DFT results

compound; space group; case; theory; remark; result; observed
Ti3Te4; R-3; +1% biaxial strain in the (0001) plane; HISS+SOC; -; volume 28.1 Å³/atom; -
intermetallic HfTi5Sn4; P4/m, no. 83; -; HSE03; -; computed band gap 0.00 eV; -
intermetallic TaCo6Ti5; Cmmm, no. 65; same cell size and shape as TaCo6Al5; r2SCAN; -; density of states within about 0.4 eV of the Fermi level 1.226 states/eV per atom; -
intermetallic Ti2AuAl; I4/mmm, no. 139; -; GW (G0W0 from PBE); -; "density of states within about 0.2 eV of the Fermi level 1.287 states/eV per atom; mean Fermi velocity 3.099 10⁵ m/s"; -
ScSiGe; Cmcm, no. 63; same cell size and shape as ScAlGe; r2SCAN+rVV10; -; density of states within about 0.2 eV of the Fermi level 0.361 states/eV per atom; -
Ca3IrO6 (calcium iridium oxide); Fm-3m, no. 225; -; TPSS; doubtful: it includes the strain energy of another functional's geometry; formation energy -1.96 eV/atom; -
CaZn2O3; Immm; -; LDA; -; computed band gap 1.26 eV; -
KBaGeO3F; P-6m2, no. 187; -; LAK; -; formation energy -2.38 eV/atom; -
HfFeH (hafnium iron hydride); Pmma, no. 51; -; HSE06; -; net magnetic moment 0.33 μB/atom; -
Au7Cu2; C2/m; -; r2SCAN; -; density of states within about 0.2 eV of the Fermi level 0.284 states/eV per atom; -
LiAl2NbO6 (lithium aluminum niobium oxide); R3, no. 146; -; r2SCAN; -; mean electron effective mass 2.47 m_e; -
Ba2Mg5Si3 (barium magnesium silicide); P4mm, no. 99; -; r2SCAN; -; volume 25.5 Å³/atom; -
Ru5Ni3; Im-3m; -; AM05; -; net magnetic moment 0.06 μB/atom; -
C6H2Al2Cl2O4; P-1, no. 2; -; rVV10; -; formation energy -1.01 eV/atom; -
Pt4Si5 (platinum silicide); I4/mmm, no. 139; -; PBEsol; -; volume 14.4 Å³/atom; -
CoIr2Si4 (cobalt iridium silicide); C2/m, no. 12; -; SevenNet-l3i5 (machine-learned potential); -; bulk modulus 170 GPa; -
Ga6NP4As; P3m1; at 5 GPa; r2SCAN; -; volume 18.2 Å³/atom; -
AgNCO; Cm, no. 8; -; LDA; doubtful: it includes the strain energy of another functional's geometry; formation energy -0.28 eV/atom; -
SrZn2O3 (strontium zinc oxide); Immm, no. 71; -; PBEsol; -; mean electron effective mass 0.27 m_e; -
Ti2Au2AlTl; P-4m2; -; PET-OMat-S (machine-learned potential); -; volume 20.4 Å³/atom; -
intermetallic Ag3InSnBi; R3, no. 146; +4.5% shear, axes [0001] and [1-100]; PBEsol; -; computed band gap 0.00 eV; -
ST12 Si; -; -; GFN1-xTB (tight binding); -; "shear modulus (Hill average) 40.50 GPa; Young's modulus (Hill average) 100.7 GPa; elastic constant C11 145.1 GPa; elastic constant C12 37.81 GPa; elastic constant C13 37.85 GPa; elastic constant C33 87.46 GPa"; Si (phase not stated): shear modulus 66.5 GPa (isotropic average), Young's modulus 160 GPa (membrane material)
CeFeSi2 (cerium iron silicide); Cmcm, no. 63; -; PET-OMat-S (machine-learned potential); -; formation energy -0.64 eV/atom; -
CS2; Cmce, no. 64; under 3 GPa; r2SCAN+D3(BJ); -; volume 20.7 Å³/atom; -
Pb2CGe; R3m, no. 160; -1.5% uniaxial strain parallel to [0001]; PBEsol; -; "density of states within about 0.2 eV of the Fermi level 0.247 states/eV per atom; mean Fermi velocity 5.537 10⁵ m/s; energy relative to the unstrained cell 1.235 meV/atom; uniaxial stress, positive in tension -1.199 GPa"; -
PdSi3P4; I-42m, no. 121; -; r2SCAN; -; mean electron effective mass 0.44 m_e; -
intermetallic YZrCo2; P4/mmm, no. 123; -; r2SCAN; -; "longitudinal speed of sound in a polycrystal 5.189 km/s; transverse speed of sound in a polycrystal 2.994 km/s; elastic Debye temperature 378.6 K"; -
Hf4VRuN4 (hafnium vanadium ruthenium nitride); Cm, no. 8; -; HSE06; -; computed band gap 0.00 eV; -
Cu2TlAlSe4; C2; -; r2SCAN; -; volume 23.6 Å³/atom; -
A15 Nb3Sn; Pm-3n; +3% biaxial strain in the (001) plane, other dimensions held; MACE-MPA-0 (machine-learned potential); -; "energy relative to the unstrained cell 32.73 meV/atom; mean in-plane stress, positive in tension 8.819 GPa"; -
Cs2CuAuC4 (cesium copper gold carbide); P4/mmm, no. 123; -; DSH; -; computed band gap 4.14 eV; -
NaRuO3; P21/m; -; LDA; doubtful; volume 11.3 Å³/atom; -